Relaxed structures from a DFT study of O2 adsorbed on Si-terminated tetragonal MoSi2(112) precovered with 12.1 O per nm²

They can include metastable forms and reference structures, such as a clean host or a free molecule. Learned potentials proposed many of the starting structures, and made any amorphous part.

A slab (Mo24O17Si60), relaxed in rev-vdW-DF2 with the first 48 atoms held:
101
Lattice="12.8556 0 0 -3.222 9.6417 0 0 0 25" pbc="T T F"
Si 3.178 3.18 6
Si 9.606 3.18 6
Si -0.039 6.394 6
Si 6.389 6.394 6
Si 3.172 9.608 6
Si 9.6 9.608 6
Si 5.609 2.397 6.673
Si 12.036 2.397 6.673
Si 2.392 5.611 6.673
Si 8.82 5.611 6.673
Si -0.825 8.825 6.673
Si 5.603 8.825 6.673
Mo 1.581 1.583 7.321
Mo 8.009 1.583 7.321
Mo 4.793 4.797 7.321
Mo 11.22 4.797 7.321
Mo 1.576 8.011 7.321
Mo 8.004 8.011 7.321
Si 3.982 0.769 7.968
Si 10.41 0.769 7.968
Si 0.765 3.983 7.968
Si 7.193 3.983 7.968
Si 3.977 7.197 7.968
Si 10.404 7.197 7.968
Si 3.196 3.199 8.641
Si 9.624 3.199 8.641
Si -0.02 6.413 8.641
Si 6.407 6.413 8.641
Si 3.191 9.627 8.641
Si 9.619 9.627 8.641
Mo 5.597 2.385 9.289
Mo 12.024 2.385 9.289
Mo 2.38 5.599 9.289
Mo 8.808 5.599 9.289
Mo -0.836 8.813 9.289
Mo 5.591 8.813 9.289
Si 1.57 1.571 9.937
Si 7.997 1.571 9.937
Si 4.781 4.785 9.937
Si 11.209 4.785 9.937
Si 1.564 7.999 9.937
Si 7.992 7.999 9.937
Si 4 0.787 10.609
Si 10.428 0.787 10.609
Si 0.784 4.001 10.609
Si 7.212 4.001 10.609
Si 3.995 7.215 10.609
Si 10.423 7.215 10.609
Mo 6.388 0.003 11.245
Mo 9.642 3.193 11.196
Mo 6.402 6.383 11.196
Mo 9.634 9.624 11.153
Mo 3.205 3.197 11.375
Mo -0.051 6.434 11.375
Si 5.617 2.417 11.882
Si 11.991 2.372 11.884
Si 2.357 5.605 11.974
Si 8.761 5.589 11.989
Si -0.903 8.812 12.017
Si 5.703 8.784 11.989
Si 8.078 8.025 12.408
Si 1.59 1.517 12.519
Si 8.267 1.652 12.646
Si 1.622 8.089 12.616
Si 11.068 4.851 12.692
Si 4.903 4.969 12.689
Mo 7.337 3.878 13.139
Mo 4.028 7.301 13.107
Mo 10.543 0.698 13.168
Mo 3.995 0.8 13.197
Mo 0.654 3.972 13.205
Mo 10.321 7.251 13.227
Si 6.284 0.32 13.665
Si 3.023 3.688 13.882
Si 0.395 6.449 14.008
O 0.98 1.984 14.1
O -1.319 4.115 14.242
O 5.476 4.302 14.238
O 8.865 9.511 14.436
O 4.022 8.979 14.58
Si 5.524 2.662 14.7
Si 8.118 5.569 14.734
O 3.834 2.458 14.829
O -0.783 7.418 14.818
Si -0.619 9.113 14.779
Si 10.831 2.653 14.922
Si 3.049 5.888 14.914
O 9.439 6.486 14.888
Si 5.658 9.56 15.025
Si 0.14 0.965 15.17
O 1.425 6.155 15.307
Si 8.051 2.665 15.41
Si 5.452 6.78 15.371
O 6.888 5.997 15.704
O 1.432 0.101 15.775
O 9.555 3.325 15.807
O 8.345 1.139 15.978
O 12.072 2.085 15.951
O 5.918 8.253 15.986
O 6.455 2.76 16.063
O 4.13 6.09 16.185
